{"formula": "monoclinic HfO2", "case": "pair made of fluorine in an interstitial position and titanium replacing hafnium, charge -2, spin 1/2, about C1 symmetry, nucleus: Ti with 7 O at 1.97 to 2.39 Å, part of the defect and with the most spin", "xc": "r2SCAN on HSE06 geometries", "remark": "not checked against measurements", "nuclear quadrupole coupling constant CQ of ⁴⁷Ti [MHz]": 36.4}
{"formula": "bare Pd(111)", "case": "intact adsorbed SiMe3(NMe2), coverage 0.95 per nm²", "xc": "r2SCAN on r2SCAN+rVV10 geometries", "work function of the adsorbate-covered surface [eV]": 3.96}
{"formula": "nitrogen interstitial near the heterointerface of an amorphous Al2O3 film on amorphous InGaZn4O7", "case": "1.7 Å deep in a-InGaZn4O7 from interface 1, 1 Al + 2 O bonded in charge state +3, 1 O + 3 Zn bonded in charge state -1", "xc": "r²SCAN", "remark": "one site in one model; one charge is only metastable; the glass itself may hold the carrier; not converged with the cell's size; its depth differs with its charge; the same calculation in HSE06 missed its lab check", "thermodynamic transition level ε(+2/+1) relative to the valence band maximum of amorphous InGaZn4O7 [eV]": 1.78, "thermodynamic transition level ε(+2/0) relative to the valence band maximum of amorphous InGaZn4O7 [eV]": 1.51}
{"formula": "SiHI2 on Si-precovered (11.8 nm⁻²), Si-terminated TaSi2(10-12)", "case": "periodic surface cell of 1.53 square nanometres", "xc": "rev-vdW-DF2", "shortest adsorbate-surface Si-Si bond length [Å]": 2.33, "longest I-Si bond length in the adsorbate [Å]": 2.48, "r(Si–H) within the adsorbate [Å]": 1.49}
{"formula": "HfZrO4", "sg": "Pc", "case": "pair made of fluorine replacing oxygen and carbon replacing oxygen, polar orthorhombic phase, Hf and Zr in alternate (001) planes, charge -2, spin 1/2, on the O site with 1 Hf and 2 Zr at a mean 2.11 Å and the O site with 2 Hf and 2 Zr at a mean 2.19 Å, about C1 symmetry, nucleus: Hf with 7 O at 2.03 to 2.26 Å, 3.38 Å from the atom with the most spin", "xc": "HSE06", "∫(ρ↑ − ρ↓) dV over the atom's Voronoi cell [electrons]": 0.019, "site-projected net spin of s character (PAW sphere) [electrons]": 0.001, "Nd↑ − Nd↓ in the atom's PAW sphere [electrons]": 0.018}
{"formula": "scission of the Hf–O linkage in Hf(OH)3–OY(OH)2(H2O) (cluster representing doped or mixed HfO2) by the OH⁻ anion in water", "case": "3 extra explicit H2O, [etchant] = 1 M, hydrolysis pathway", "xc": "r2SCAN-D4/SMD//B3LYP-D4", "remark": "this method missed its lab check; includes the metal's uptake of water; the metal may hold too few waters; forms with a further bridge, which can be much lower, were left out", "activation free energy ΔG‡ for breaking the Hf-O bond at 25 °C (referenced to infinitely separated reactants) [kJ mol⁻¹]": -68.5, "free energy of the product complex with respect to the isolated reactants at 25 °C [kJ mol⁻¹]": -91.7}
{"formula": "aqueous reaction HF + H16GeSi9 (SMILES [SiH2]1[SiH]2[SiH2][SiH]3[SiH2][SiH]1[SiH2][GeH]([SiH2]2)[SiH2]3) → H17FGeSi9 (SMILES F[SiH2][SiH]1[SiH2][SiH]2[SiH2][GeH2][SiH2][SiH]([SiH2]1)[SiH2]2)", "case": "pure water as a continuum only, non-dissociated solutes at 1 mol/L", "xc": "ωB97M-V/SMD//B3LYP-D4", "remark": "checked against only a few measurements; the continuum hydrates HF too weakly", "reaction Gibbs energy ΔrG at 25 °C [kJ mol⁻¹]": -46.7, "reaction energy (electronic, no ZPE or thermal corrections) [kJ mol⁻¹]": -77.8}
{"formula": "O2 adsorbed on the (100) facet of NiAl with Al as the terminating layer", "xc": "rev-vdW-DF2", "remark": "this method missed its lab check on binding energies; some starts fell apart, so it may be short-lived", "ΔG_ads (harmonic approximation, 200 °C, 10 Pa) [eV]": -2.75, "ΔG_ads (harmonic approximation, 300 °C, 10 Pa) [eV]": -2.51, "ΔG_ads (harmonic approximation, 400 °C, 10 Pa) [eV]": -2.28}
{"formula": "Hf0.5Zr0.5O2:Ce (Pca2₁, Ce on 12.5% of cation sites)", "case": "(111) layer under equibiaxial strain of -2%, one Hf14Zr14Ce4O64 special quasi-random cell, domain-wall-free switching with interchange of spacer and polar sublayers", "xc": "r2SCAN+rVV10", "mean anion–cation relative displacement [Å]": 0.534, "path-averaged effective charge of an anion [e]": -1.95}
{"formula": "clean Ge(001)-2×1", "case": "reaction P (second layer) + Ge (top layer) → P (top layer) + Ge (second layer) (direct exchange between the top two layers; the two bonded atoms swap places directly, with no adatom or vacancy to help), 2.56 nm² cell", "xc": "transition-state theory on RPBE//r2SCAN+rVV10", "remark": "not checked against measurements; its electronic state is in doubt; the reference surface relaxed to a lower form; this method's largest rise lies between other states", "log10 of the rate coefficient for crossing the barrier, in s⁻¹, at 300 °C": 2.1, "log10 of the rate coefficient for crossing the barrier, in s⁻¹, at 400 °C": 3.8, "log10 of the rate coefficient for crossing the barrier, in s⁻¹, at 500 °C": 5.0}
{"formula": "originally bare cubic-phase TaN(100) in which 10.4 N per nm² were replaced by 2 O apiece", "case": "removal of one surface atom as TaO(g), in-plane supercell area: 0.77 nm2", "xc": "RPBE//r2SCAN+rVV10", "remark": "not checked against measurements; a rebuilt layer, which a real surface needn't reach; an upper bound; r2SCAN+rVV10's magnetism here may be an artefact; the slab may be too thin; the starting surface has a lower form", "lowest removal energy found among the sites, with any ligands supplied by the surface [eV]": 6.37}
{"formula": "short-circuited metal-ferroelectric-metal capacitor with (001)-oriented Pca21 HfO2 and NiSi2(110) electrodes", "case": "8 cation planes thick, fluorite-type NiSi2 strained to fit the film, abrupt single-domain model, polarization counted from cubic fluorite, polarized from bottom to top, with one O moved from the film's outermost layer into the electrode at the bottom interface, one per 79 Å², neutral cell, planes counted from the interface that the polarization points away from", "xc": "r2SCAN+rVV10", "remark": "not checked against measurements", "local density of states at the Fermi energy in cation plane 1 [per eV per cation]": 0.042, "local density of states at the Fermi energy in cation plane 2 [per eV per cation]": 0.0015, "local density of states at the Fermi energy in cation plane 3 [per eV per cation]": 0.00011, "local density of states at the Fermi energy in cation plane 4 [per eV per cation]": 7.6e-06, "local density of states at the Fermi energy in cation plane 5 [per eV per cation]": 2e-05, "local density of states at the Fermi energy in cation plane 6 [per eV per cation]": 0.00026}